Calculated properties

tetragonal Al$_9$Cu$_2$Y in I4$_1$/amd by r²SCAN => mean Bader basin volume (Y) 17.2 Å³, mean Bader basin volume (Cu) 21.1 Å³, mean Bader basin volume (Al) 15.2 Å³
orthorhombic Zr$_5$Hf in Cmmm by r²SCAN => mean Bader basin volume (Hf) 26.8 Å³, mean Bader basin volume (Zr) 22.4 Å³
tetragonal ZrMgSc$_2$ in P4mm by r²SCAN => mean Bader basin volume (Sc) 19.8 Å³, mean Bader basin volume (Mg) 18.8 Å³, mean Bader basin volume (Zr) 36.8 Å³
hexagonal ZnZrMg$_{14}$ in P-6m2 by r²SCAN => mean Bader basin volume (Mg) 16.2 Å³, mean Bader basin volume (Zr) 80.0 Å³, mean Bader basin volume (Zn) 40.5 Å³
trigonal MnSr$_3$Sb$_2$O$_9$ in P-3m1 by r2SCAN+U => mean Bader basin volume (Sr) 16.6 Å³, mean Bader basin volume (Mn) 8.6 Å³, mean Bader basin volume (Sb) 8.6 Å³, mean Bader basin volume (O) 13.5 Å³
Mg6Au5Ge in Cmmm by r²SCAN => mean Bader basin volume (Mg) 5.8 Å³, mean Bader basin volume (Au) 29.9 Å³, mean Bader basin volume (Ge) 28.1 Å³
hexagonal elpasolite GaNaCs$_2$F$_6$ by r²SCAN => mean Bader basin volume (Cs) 32.4 Å³, mean Bader basin volume (Na) 8.0 Å³, mean Bader basin volume (Ga) 6.5 Å³, mean Bader basin volume (F) 14.9 Å³
elpasolite-type N$_2$H$_8$NaInF$_6$ by r²SCAN => mean Bader basin volume (Na) 7.1 Å³, mean Bader basin volume (In) 11.0 Å³, mean Bader basin volume (N) 14.0 Å³, mean Bader basin volume (H) 2.5 Å³, mean Bader basin volume (F) 15.2 Å³
Ni6BAs2 in P-62m by r²SCAN => mean Bader basin volume (Ni) 10.2 Å³, mean Bader basin volume (B) 7.8 Å³, mean Bader basin volume (As) 14.3 Å³
W3Fe3C in Fd-3m by r²SCAN => mean Bader basin volume (W) 14.7 Å³, mean Bader basin volume (Fe) 11.2 Å³, mean Bader basin volume (C) 9.3 Å³
monoclinic erbium pentaphosphate by r²SCAN => mean Bader basin volume (Er) 12.1 Å³, mean Bader basin volume (P) 2.9 Å³, mean Bader basin volume (O) 16.0 Å³
tetragonal Ru$_3$Sc$_5$ in P4/mmm by r²SCAN => mean Bader basin volume (Sc) 12.8 Å³, mean Bader basin volume (Ru) 29.2 Å³
monoclinic MgCa$_2$SrBr$_8$ in P2/m by r2SCAN+rVV10 => mean Bader basin volume (Sr) 19.5 Å³, mean Bader basin volume (Ca) 13.9 Å³, mean Bader basin volume (Mg) 6.1 Å³, mean Bader basin volume (Br) 40.5 Å³
trigonal SnMg$_2$Rb$_3$Cl$_9$ in P-3m1 by r2SCAN+rVV10 => mean Bader basin volume (Rb) 29.2 Å³, mean Bader basin volume (Mg) 5.5 Å³, mean Bader basin volume (Sn) 20.2 Å³, mean Bader basin volume (Cl) 32.3 Å³
orthorhombic AuYEuTe$_3$ in Cmcm by r2SCAN+rVV10 => mean Bader basin volume (Eu) 21.9 Å³, mean Bader basin volume (Y) 16.1 Å³, mean Bader basin volume (Au) 25.4 Å³, mean Bader basin volume (Te) 37.7 Å³
orthorhombic WUO$_5$ in P222$_1$ by r2SCAN+U => mean Bader basin volume (U) 15.2 Å³, mean Bader basin volume (W) 10.4 Å³, mean Bader basin volume (O) 14.5 Å³
orthorhombic Zn$_7$Cu$_5$Sc in Imm2 by r²SCAN => mean Bader basin volume (Sc) 11.8 Å³, mean Bader basin volume (Cu) 13.2 Å³, mean Bader basin volume (Zn) 14.2 Å³
quadruple perovskite SrCu3Fe4O12 in Im-3 by r2SCAN+U => mean Bader basin volume (Sr) 13.9 Å³, mean Bader basin volume (Cu) 8.8 Å³, mean Bader basin volume (Fe) 7.3 Å³, mean Bader basin volume (O) 11.0 Å³
orthorhombic HfCs$_2$Se$_3$ in Cmcm by r2SCAN+rVV10 => mean Bader basin volume (Cs) 39.8 Å³, mean Bader basin volume (Hf) 14.8 Å³, mean Bader basin volume (Se) 41.3 Å³
CeHPo in P-6m2 by r²SCAN => mean Bader basin volume (Ce) 21.4 Å³, mean Bader basin volume (H) 9.5 Å³, mean Bader basin volume (Po) 39.5 Å³
orthorhombic AuPtPdMg in Pmmm by r²SCAN => mean Bader basin volume (Mg) 5.3 Å³, mean Bader basin volume (Pd) 17.5 Å³, mean Bader basin volume (Pt) 20.7 Å³, mean Bader basin volume (Au) 19.7 Å³
tetragonal Gd$_2$Ba$_3$O$_7$ in I4/mmm by r²SCAN => mean Bader basin volume (Ba) 25.3 Å³, mean Bader basin volume (Gd) 13.1 Å³, mean Bader basin volume (O) 15.9 Å³
Sb2Se3 in Fdd2 by r2SCAN+rVV10 => mean Bader basin volume (Sb) 24.1 Å³, mean Bader basin volume (Se) 31.3 Å³
triclinic C$_7$H$_7$ClN$_2$S in P-1 by r2SCAN+rVV10 => mean Bader basin volume (C) 10.0 Å³, mean Bader basin volume (H) 5.1 Å³, mean Bader basin volume (N) 14.9 Å³, mean Bader basin volume (S) 32.1 Å³, mean Bader basin volume (Cl) 30.9 Å³